DFT results

According to HSE06, Ir at the Al position in In3AlAs4 in P-43m (an ordered alloy) has an emission width at 300 K (hole capture at charge 0) of 0.21 eV.
According to HSE06 ΔSCF on r2SCAN+rVV10 geometries, a C atom (bonded to H and 2 C; one of 3 alike) of intact adsorbed pyridine on hydroxylated m-HfO2(-111) with 2.3 terminal OH, 2.3 bridging OH and 2.3 H2O per nm² (coverage 0.76 per nm²) (remark: its lab check passed, but had no case like this) has a core-level C 1s binding energy (from the vacuum level of the adsorbate-free surface, calibrated to one measured line) of 290.72 eV.
At the HSE06 level, interstitial B in a stack of amorphous Al2O3 between Ru(0001) electrodes (1.5 Å from the electrode's outer plane at interface 1, 10.5×10¹³ per cm²) (remark: one site in one model; run without spin; only its sign was checked against measurements) shows a shift of the electron barrier (positive if the effective work function rises) of 0.00 eV.
According to PBEsol ΔSCF on r2SCAN+rVV10 geometries, an O atom (in C9H21O3Ti; bonded to C and Ti; one of 2 alike) of the adsorbed product of the step O-H* + Ti(OiPr)4 → O-Ti(OiPr)3* + iPrOH on hydroxyl-terminated wurtzite ZnO(0001) with bridging OH at a surface density of 5.6 nm⁻² (coverage 0.92 per nm²) (remark: its lab check passed, but had no case like this; the slab has an unscreened polarization field; the slab's own field lowers the top's lines by roughly 0.2 eV against the substrate's; the product may have lower forms) has a core-level O 1s binding energy (from the vacuum level of the adsorbate-free surface, calibrated to one measured line) of 533.45 eV and a core-level O 1s binding-energy shift (relative to the substrate's own line) of -0.08 eV.